Li2Mg3As2Se (space group P4/mmm)
functional: PET-OMat-S (machine-learned potential)
formation energy: -0.7 eV per atom

Fe3Co (space group Cmmm), (010) surface, 6.0 Å film
functional: DFT-PBE
work function: 4.8 eV

Hf2TeSO10 (space group Pmc21)
functional: RPBE
remark: doubtful: it includes the strain energy of another functional's geometry
formation energy: -1.9 eV per atom

GeBiSbTe4 (space group R3m), nanosheet, 2 layers
functional: vdW-DF-C09
theoretical band gap: 0.6 eV
experiment: bulk GeBiSbTe4 (trigonal, R-3m): band gap = 0.2 eV